- orthorhombic Y3AgN in Imma: r2SCAN ρλ product along the least favorable axis 27.6 ×10⁻¹⁶ Ω m²
- Rb2InTiI6 in P-1: r2SCAN+U+rVV10 ΔH_f -1.14 eV atom⁻¹
- orthorhombic SnS2 in Ibam: r2SCAN r²SCAN bandgap excluding SOC 2.43 eV; vs measured: SnS2 (hexagonal, P-3m1): band gap 2.22 eV (300 K)
- Sr3Au4Zn2In2 in P-3m1: r2SCAN elastic stiffness constant C11 82.5 GPa, elastic stiffness constant C12 51.6 GPa, elastic stiffness constant C13 38.4 GPa, elastic stiffness constant C33 50.7 GPa, elastic stiffness constant C44 15.1 GPa, elastic stiffness constant C14 1.4 GPa